PBE gives LaMgIrSi2 (lanthanum magnesium iridium silicide) (space group P4/nmm, no. 129) a density of 7.07 g/cm³, a cohesive energy of 5.20 eV/atom and a states at Fermi level of 0.22 per eV per atom. r²SCAN+rVV10 gives Fe3Cl8 (iron chloride) (space group P2/m, no. 10) a density of 3.03 g/cm³, an energy above competing phases of 28 meV/atom, a cohesive energy of 3.42 eV/atom and a states at Fermi level of 0.50 per eV per atom. r2SCAN gives UNpB4 (uranium neptunium boride) (space group P6/mmm, no. 191) a density of 12.73 g/cm³, an energy above competing phases of 18 meV/atom, a cohesive energy of 6.32 eV/atom and a states at Fermi level of 0.78 per eV per atom. r2SCAN gives PmHO (space group R-3m, no. 166) a density of 6.33 g/cm³ and an energy above competing phases of -36 meV/atom. rev-vdW-DF2 predicts that Li2TlSbF6 (space group R3, no. 146) has a density of 4.46 g/cm³ and an energy above competing phases of 100 meV/atom. r2SCAN gives Rb2LiYSb2 (space group P-4m2) a density of 3.87 g/cm³, an energy above competing phases of -30 meV/atom and a cohesive energy of 2.95 eV/atom. r2SCAN predicts that Y2C2Te (space group C2/m, no. 12) has a density of 5.48 g/cm³, an energy above competing phases of -38 meV/atom, a cohesive energy of 6.08 eV/atom and a states at Fermi level of 0.35 per eV per atom. r²SCAN+rVV10 predicts that Y4AsP2 (space group R-3m) has a density of 4.59 g/cm³, an energy above competing phases of 38 meV/atom, a cohesive energy of 5.50 eV/atom and a states at Fermi level of 0.32 per eV per atom. r²SCAN+rVV10 gives BaCu6P2 (barium copper phosphide) (space group I4/mmm, no. 139) a density of 6.83 g/cm³, an energy above competing phases of 28 meV/atom, a cohesive energy of 4.15 eV/atom and a states at Fermi level of 0.46 per eV per atom. r2SCAN predicts that WMn3B4 (tungsten manganese boride) (space group Cm, no. 8) has a density of 8.93 g/cm³, an energy above competing phases of 38 meV/atom, a cohesive energy of 5.72 eV/atom and a states at Fermi level of 0.27 per eV per atom. r2SCAN gives Sr4FeSe5 (space group P4/nmm) a density of 4.49 g/cm³, an energy above competing phases of 61 meV/atom and a cohesive energy of 4.37 eV/atom. r²SCAN+U gives Sr2LaFe3O9 (space group P-3m1) a density of 5.96 g/cm³ and an energy above competing phases of 2 meV/atom. r2SCAN predicts that Lu2MnPt2 (space group P4/mbm) has a density of 13.07 g/cm³, an energy above competing phases of 64 meV/atom, a cohesive energy of 5.69 eV/atom and a states at Fermi level of 0.51 per eV per atom. r2SCAN predicts that RbNbS2 (rubidium niobium sulfide) (space group P63/mmc, no. 194) has a density of 4.74 g/cm³, an energy above competing phases of 61 meV/atom and a cohesive energy of 4.61 eV/atom. PBE+U gives Ba2CoSbO6 (space group C2/c, no. 15) a density of 6.65 g/cm³. r²SCAN+U gives Ba4CoNbO8 (barium cobalt niobium oxide) (space group Cmmm, no. 65) a density of 6.21 g/cm³ and an energy above competing phases of -23 meV/atom. PBE gives intermetallic Ni3RhBe4 (space group Im-3m, no. 229) a density of 6.95 g/cm³, an energy above competing phases of -10 meV/atom, a cohesive energy of 4.90 eV/atom and a states at Fermi level of 0.18 per eV per atom. PBEsol gives KVO2 (potassium vanadium oxide) (space group I-42d, no. 122) a density of 3.33 g/cm³ and a states at Fermi level of 0.28 per eV per atom. PBE gives B82 Ni2In a density of 9.09 g/cm³, an energy above competing phases of 109 meV/atom, a cohesive energy of 3.96 eV/atom and a states at Fermi level of 0.55 per eV per atom. r2SCAN gives SrY2O4 (strontium yttrate) (space group Cmcm, no. 63) a density of 5.26 g/cm³ and a cohesive energy of 6.65 eV/atom. In the lab, SrY2O4 (Pnma) shows a density of 5.28 g/cm³ (ceramic, 298 K, bulk density of sintered sample, 98.8% dense). PBE predicts that HgF2 (mercury difluoride) (space group P-62m, no. 189) has a density of 9.71 g/cm³, an energy above competing phases of 61 meV/atom and a cohesive energy of 2.18 eV/atom. In the lab, HgF2 (Fm-3m) shows a cohesive energy of 2.25 eV per atom (heats of formation). PBE predicts that CsLiBeCl4 (cesium lithium beryllium chloride) (space group Ama2, no. 40) has a density of 2.27 g/cm³, an energy above competing phases of 0 meV/atom and a cohesive energy of 3.47 eV/atom. r2SCAN predicts that Li4TiO4 (space group P-421c) has a density of 2.74 g/cm³, an energy above competing phases of 91 meV/atom and a cohesive energy of 4.98 eV/atom. r2SCAN gives Li2AgAs (space group P63/mmc) a density of 4.79 g/cm³, an energy above competing phases of 4 meV/atom, a cohesive energy of 2.77 eV/atom and a states at Fermi level of 0.044 per eV per atom.